DFT results

formula  symmetry  system  theory  result
MnPd₂Li  Fm-3m  Li-site Sn, 1/8 substitution  r²SCAN  electronic DOS in a window of about ±0.4 eV centered on the Fermi energy 0.288 states/eV per atom; spin polarization near the Fermi level -12.74 %; maximum local spin moment 4.134 μB
Na2CoRuO4  C2/m  (010) surface, 6.1 Å film  PBE  maximum local spin moment 2.414 μB; spin polarization near the Fermi level -22.91 %